First-principles data

According to r²SCAN + spin-orbit coupling, Ni₂YSi₂ in I4/mmm, No. 139 (remark: not checked against measurements) has an electron-phonon coupling constant λ of 0.396, a transport electron-phonon coupling constant λ_tr (along a) of 0.457, a transport electron-phonon coupling constant λ_tr (along c) of 0.424 and a logarithmic average phonon energy ω_log of 21.0 meV. According to ωB97X-D3(BJ), gaseous Sn(iPr)(NMe2)⁻ (doublet, anion of: (dimethylamido)(isopropyl)tin) has a Sn-C distance (center to ligand) of 2.248 Å, a Sn-N distance of 2.143 Å and a C-Sn-N angle of 93 degrees.